[r2SCAN] Ti3NbN4 in Pm-3m: modulus of rigidity (G) = 191 GPa, modulus of elasticity in tension = 474 GPa
[r2SCAN] orthorhombic Ga₅Pt₂Ba in Immm, No. 71: modulus of rigidity (G) = 42 GPa, modulus of elasticity in tension = 105 GPa
[r2SCAN] LiNd2Si2 in P4/mbm: average energy of a set of vacancies = 1.94 eV
[r2SCAN] triclinic PdSr₃Li in P1̄, No. 2, point defect V_Sr×, Sr-rich: formation enthalpy = 0.87 eV
[r2SCAN] τ-boride Ni₂₁Nb₂B₆, no spin: formation energy per atom = -0.31 eV atom⁻¹
[r2SCAN+rVV10] K3SeI in Pnma: density = 2.50 g/cc, formation energy with respect to competing phases = 71 meV per atom, cohesive energy (E_coh) = 2.77 eV atom⁻¹
[r2SCAN] cubic RuCa₆O₈ in Fm3̄m, No. 225, (111) facet: anion-site hydrogen adsorption energy ΔE_ads = -0.76 eV
[band alignment in G0W0 (on r2SCAN's bands)] Sr2GaTaO6 in I4/m, (001) surface (remark: from the mean of two faces 2.2 eV apart; about 1.9 eV more on a face of like energy): G0W0 ionization potential of the most stable surface = 6.60 eV, EA (G0W0, most stable surface) = 0.24 eV
[r2SCAN+rVV10] orthorhombic TaBi₃O₇ in C222₁, No. 20: formation energy per atom = -1.95 eV atom⁻¹
[r2SCAN+rVV10] Ba2CuO2I in P21/m: bulk modulus = 33 GPa
[r2SCAN] trigonal Hf₂ScN₃ in P3̄m1, No. 164: direction-averaged CLTE at 300 K (full QHA with r2SCAN) = 6.9 ppm/°C, fraction of the positive contribution to thermal expansion canceled by modes with negative Grüneisen parameters at 300 K (r2SCAN) = 0.00 %
[RPBE] orthorhombic Pd₅Ta in Cmmm, No. 65, (010) facet, slab: large: ΔE_OH* (RPBE) = 0.64 eV, ΔE_H₂O* (RPBE) = -0.08 eV, difference in adsorption energies ΔΔE_ads(OH − H₂O) at the RPBE level = 0.72 eV
[r2SCAN] tetragonal Pd₁₂Zr₃Mg in P4/mmm, No. 123: net spin moment = 0.00 μ_B/atom
[HSE06] monoclinic V₃RbO₈ in P2₁/m, No. 11: theoretical Eg^dir = 3.61 eV
[r2SCAN] Ca4PdCu3 in Pm: bulk modulus = 43 GPa
[r2SCAN+rVV10] monoclinic Bi₂Pd₂Sr in P2₁/m, No. 11, (013) facet: work function = 3.91 eV
[r2SCAN+U] monoclinic Ga₂Fe₄O₉ in Cc, No. 9: net spin moment = 0.00 μ_B/atom
[r2SCAN, against HSE06's band edges] tetragonal CdMgSi₂P₄ in I4̄, No. 82, point defect In_Si: donor ionization energy = 1.87 eV, EA − EV = 0.24 eV, ionization energy of the deepest defect level, measured from the nearer band edge = 0.24 eV
[r2SCAN] monoclinic Ag₃MgLi in P2₁/m, No. 11, (112) facet: work function = 3.86 eV
[r2SCAN] cubic AlIrLi₂ in F4̄3m, No. 216: bulk modulus = 103 GPa
[r2SCAN+rVV10] hexagonal Mn₄SbAs₃ in P6̄m2, No. 187: E_form of the lowest-energy stoichiometric antisite pair = -0.14 eV
[r2SCAN] triclinic Hf₃CeO₈ in P1̄, No. 2, (102) facet: E_surf = 1.26 J m-2
[r2SCAN] RbCuO2 in Cmcm, (110) surface: IP = 3.47 eV
[r2SCAN+rVV10] MnNiSi2 in P21: bulk modulus = 191 GPa